First-principles data

PBE0 gives the F-Sc pair (FO–ScHf) in ferroelectric orthorhombic HfO₂ a binding energy of the complex (F(O)[+1] + Sc(Hf)[0] -> (F(O)-Sc(Hf))[+1], isolated defects minus complex) of 0.28 eV, a binding energy of the complex (F(O)[+1] + Sc(Hf)[-1] -> (F(O)-Sc(Hf))[0], isolated defects minus complex) of 0.51 eV and a binding energy of the complex (F(O)[-1] + Sc(Hf)[-1] -> (F(O)-Sc(Hf))[-2], isolated defects minus complex) of 0.25 eV.